1. amorphous InGaZnO4 generated with a cooling rate of 270 K/ps, O atom (bonded to 2 In and 1 Ga; 2.80 Å from the defect) at an O vacancy holding one H (charge -1; as H on metal; the missing O was bonded to 2 In and 1 Ga; nearest metals In at 1.8 Å, Ga at 2.1 Å, In at 2.4 Å, In at 3.5 Å and Ga at 3.5 Å): r2SCAN meta-GGA (remark: such values missed their lab check; a learned potential made the glass; it may ionize in a larger cell; metals trap two of the electrons, and in HSE06 such forms are almost never as stable as charge +1) oxygen-17 quadrupolar coupling C_Q 5.92 MHz, quadrupole asymmetry parameter η 0.56